First-principles data

We ran r²SCAN on Ta4VRu3 (space group P4/mmm) and found that its theoretical band gap with SOC is 0.00 eV. We ran r²SCAN on Ca2ScPt4Ga3 (space group P-4m2) and found that its theoretical band gap with SOC is 0.00 eV. We ran r²SCAN on La2IrPd3Al4 (space group P-4m2) and found that its theoretical band gap with SOC is 0.00 eV. We ran r²SCAN on K2Tl2IrO6 (space group C2/m) and found that its theoretical band gap with SOC is 0.00 eV. When HgIn8 (space group I4/mmm) is calculated with r²SCAN, the theoretical band gap with SOC is 0.00 eV. When Rb3Ce2PaS6 (space group C2/m) is calculated with r2SCAN+rVV10, the theoretical band gap with SOC is 0.00 eV. We ran r²SCAN on LiPa5S8 (space group C2) and found that its theoretical band gap with SOC is 0.00 eV. When MnInSn2Se5 (space group Cmc2_1) is calculated with r2SCAN+rVV10, the theoretical band gap with SOC is 0.00 eV. When V2IrAl (space group F-43m) is calculated with r²SCAN, the theoretical band gap with SOC is 0.00 eV. We ran HSE06 on Hf2CoCuSn2 (space group P3m1) and found that its theoretical band gap with SOC is 0.00 eV. We ran r²SCAN on NbWFe4 (space group P-3m1) and found that its theoretical band gap with SOC is 0.00 eV. We ran r²SCAN on HfFe4Sb (space group F-43m) and found that its theoretical band gap with SOC is 0.00 eV. We ran HSE06 on CaHg4F12 (space group I4/mmm) and found that its theoretical band gap with SOC is 0.00 eV. When Au3AlBi (space group P-1) is calculated with HSE06, the theoretical band gap with SOC is 0.00 eV. When AuS (gold monosulfide) (space group C2/c) is calculated with HSE06, the theoretical band gap with SOC is 0.00 eV. We ran r²SCAN on ScMgAu4Al2 (space group R-3m) and found that its theoretical band gap with SOC is 0.00 eV.